First-principles data

Within r²SCAN+rVV10, (001)-oriented polar orthorhombic Hf₀.₅Zr₀.₅O₂ (space group Pca2_1) between short-circuited (110)-oriented tungsten electrodes (8 cation planes thick, ordered alloy, bcc W strained to fit the film, abrupt single-domain model, polarization counted from cubic fluorite, with Sr in place of all the outermost cations and 1 O removed for each outermost cation at its top interface, polarized toward the top interface, at the interface that the polarization points toward) (remark: not checked against measurements; the film became distorted at an interface; the film reconstructed here) is found to have a surface density of contacts between the film's Sr and the electrode's W of 22.7 per nm², a minimum Sr(film)–W(electrode) interatomic distance d_min of 3.33 Å and an average Sr(film)–W(electrode) contact distance of 3.73 Å.